Calculated properties

ωB97M-V/SMD//B3LYP-D4 run on the first transition state in the aqueous cleavage of the Si-O bond of SiF3-OGa(OH)2(H2O) (a cluster model of a silicate of Ga) by water, 3 further explicit waters, in pure water, associative path; at this point: Si-O forms and H transfer finished: Si-O Wiberg bond order (bond to the leaving group) = 0.82, intrinsic atomic orbital charge on the central Si = 2.00 e, intrinsic atomic orbital charge on the leaving O = -1.03 e, Si-O Wiberg bond order (forming bond) = 0.41